Pd2Si in P-62m, No. 189, Cl interstitial defect, most stable site, Cl next to 9 Pd and 2 Si, host Si displaced off the lattice sites; r²SCAN; closest Cl-Pd contact 2.47 Å; closest Cl-Si contact 2.95 Å; d(Cl–V_Si) with the vacancy at the nearest ideal Si site 1.75 Å